DFT results

When an In atom (neighbours O at 2.07, 2.13, 2.14, 2.18, 2.22 and 2.45 Å; nearest metal Ga at 2.99 Å) in amorphous InGaO_x (In/Ga = 1/1) (pristine, quenched model 7) is calculated with LAK ΔSCF on r²SCAN geometries (remark: not checked against measurements; a learned potential made the glass), the ΔBE(In 3d) relative to the In mean in the defect-free film is -0.17 eV.
When the etch step (*O)2SiCl2 + HCl(g) + H2O(g) → (*O)SiCl3 + *OH + H2O(g) (HCl breaking the Si-O back bond, with H2O as the proton's relay) on (0001)-oriented α-quartz (SiO₂) with 9.7 × 10¹⁴ geminal surface hydroxyls per cm² (1.44 nm² supercell) is calculated with RPBE//r²SCAN+rVV10 (remark: not checked against measurements), the reaction energy ΔE_r (free reactants → free products) is 0.59 eV, the energy of reaction from infinitely separated reactants to surface-bound products prior to desorption is 0.64 eV and the E_des of the gaseous product is -0.04 eV.